r2SCAN meta-GGA gives an O atom (bonded to 2 In, 1 Ga and 1 Zn at 1.87 to 2.30 Å) in amorphous InGaZnO4 (cooled at 270 K/ps) (defect-free, quenched sample 4) (remark: such values missed their lab check; a learned potential made the glass; the sign means little, as η is near 1) a ¹⁷O C_Q of -1.07 MHz and an asymmetry η$_{Q}$ of the quadrupole coupling tensor of 0.97.